DFT results

Ti2Pt in I4/mcm
functional: r2SCAN
V/N: 17.1 Å³ per atom